Crystal	Case	Theory	Remark	Thermodynamic charge transition level ε(0/-1) referenced to the Al0.25Ga0.75N valence band maximum [eV]	Thermodynamic transition level (0/-1), energy below the conduction band edge of Al0.25Ga0.75N [eV]	Et − Ev (0/-1), a-Si3N4 [eV]	CTL (0/-1) depth below the a-Si3N4 CBM [eV]
Ga_Si substitutional defect near the Si3N4/Al0.25Ga0.75N interface, polar-face model	5.6 Å into the amorphous Si3N4 from interface 1, the metal face, (0001), of Al0.25Ga0.75N against Si3N4, at a site bonded to 4 N	HSE06	one site in one model; this method missed its lab check	1.63	2.09	1.11	3.33